[PET-OMAD-S (machine-learned potential)] ScYAs₂ (R3̄m): K0 = 84 GPa
[PBEsol] BeZn3SeTe3 (Pmm2): K0 = 55 GPa
[PBEsol] VTaMg₄As₆ (Cm): K0 = 49 GPa
[PBEsol] HgMg₃O₄ (P3m1): K0 = 111 GPa
[PBEsol] AlInS₂ (C2): K0 = 9 GPa
[PET-OMat-S (machine-learned potential)] Fe7CoN2 (I4/mmm): K0 = 142 GPa
[PBEsol] AlLiS₂O₈ (C2/m): K0 = 40 GPa
[PBEsol] Ga₄HgAs₄S (R3m): K0 = 67 GPa
[PET-OMat-S (machine-learned potential)] Mn₄TiHf (F4̄3m): K0 = 173 GPa
[PBEsol] PtCoGe (F4̄3m): K0 = 198 GPa
[PBEsol] Ag3Ge (Pm-3m): K0 = 109 GPa
[PET-MAD-S 1.6 (machine-learned potential)] BaAgZnAl2 (Imm2): K0 = 47 GPa